Calculated properties

compound & space group & functional & calculated VBM–CBM gap [eV] \\
\hline
WMoSe$_{2}$Te$_{2}$ & P-6m2 & DFT (LDA) & 0.58 \\